* WTi3O8 (Cmmm): PBEsol net magnetization 0.00 Bohr magnetons per atom
* MnCoAl2 (P4/mmm), +2.4% biaxial strain in the (110) plane, other dimensions held: optB88-vdW net magnetization 0.37 Bohr magnetons per atom
* Pt$_{3}$Co$_{3}$Mn$_{2}$ (Pmm2, #25): LDA net magnetization 1.26 Bohr magnetons per atom
* Mn$_{8}$Zr$_{3}$Si (P3m1, #156), uniaxial strain ∥ [0001]: +2.4%, transverse dimensions constant: PBEsol (remark: doubtful) net magnetization 0.05 Bohr magnetons per atom
* MnLu$_{2}$Sr$_{2}$O$_{6}$ (Cmce, #64): r2SCAN net magnetization 0.41 Bohr magnetons per atom
* Co$_{7}$Rh (Fmmm, #69): vdW-DF-cx net magnetization 1.52 Bohr magnetons per atom
* manganese selenide (Cmc2$_{1}$, #36): optB88-vdW+U net magnetization 0.00 Bohr magnetons per atom
* Ni$_{3}$Pd$_{3}$FeMn (Pmmm, #47), 1.5 GPa: PBEsol net magnetization 1.21 Bohr magnetons per atom
* ordered MnSb$_{0.5}$As$_{0.5}$ (P-6m2, #187): PBEsol net magnetization 1.48 Bohr magnetons per atom
* CrZrSb$_{2}$ (P-3m1, #164): PW91 (remark: not the ground state) net magnetization 0.82 Bohr magnetons per atom
* Ni$_{3}$PdRb$_{2}$O$_{6}$ (C2/m, #12): r2SCAN net magnetization 0.00 Bohr magnetons per atom
* MoWV$_{2}$S$_{8}$ (P-6m2, #187), +1.5% equibiaxial strain in (0001): HSE06 net magnetization 0.17 Bohr magnetons per atom